Computed values

## Fe₁₃In₂Ga [#38]
r²SCAN results
mean bond length at the In site for 14-fold coordination: 2.768 Å